G₀W₀@r2SCAN (with r2SCAN's spin-orbit coupling added) gives RbBr3 (space group Pnma, orthorhombic) a calculated E_g^dir (G0W0+SOC) of 4.51 eV and a calculated offset of the smallest direct gap above the band gap in G0W0 with SOC of 0.06 eV. r2SCAN predicts that La4Pt2Au (space group Fdd2) has an E_form of -0.99 eV/atom. PBEsol, harmonic predicts that ZrRuSb (space group P63mc, hexagonal) (element: Sb) has a DFT-PBEsol per-axis ⟨u²⟩^(1/2) of Sb at T = 298 K of 0.076 Å. Experiment gives PbClF (P4/nmm) a refractive index of 2.15 (single crystal, at 420 nm). r2SCAN, of the electrons alone, at long wavelengths gives matlockite (PbClF) an optical refractive index of 2.071 and a birefringence Δn of 0.128.